| compound | space group | method | density of states N(E) averaged over approximately E_F ± 0.2 eV [states/eV per atom] |
|---|---|---|---|
| GeIn₂N₄Sn | I4̄2m | HSE06 hybrid DFT | 0.057 |